{"formula": "COS", "sg": "R3m", "case": "+2% biaxial strain in the (10-10) plane", "xc": "r2SCAN+D3(BJ)", "strain energy [meV atom⁻¹]": 0.894, "average in-plane stress (σxx + σyy)/2 (tensile > 0) [GPa]": 0.311}
{"formula": "scheelite O4SrW", "sg": "I41/a, no. 88", "case": "-3.6% biaxial strain in the (110) plane", "xc": "PBEsol", "strain energy [meV atom⁻¹]": 13.84, "average in-plane stress (σxx + σyy)/2 (tensile > 0) [GPa]": -3.370}
{"formula": "CoPu2", "sg": "P-62m, no. 189", "case": "+3.6% biaxial strain in the (0001) plane", "xc": "CHGNet 0.3.0 (machine-learned potential)", "strain energy [meV atom⁻¹]": 8.572, "average in-plane stress (σxx + σyy)/2 (tensile > 0) [GPa]": 1.054}
{"formula": "CrN3Ti2", "sg": "I4/mmm, no. 139", "case": "-0.75% biaxial strain in the (001) plane", "xc": "MACE-MPA-0 (machine-learned potential)", "strain energy [meV atom⁻¹]": 2.036, "average in-plane stress (σxx + σyy)/2 (tensile > 0) [GPa]": -4.888}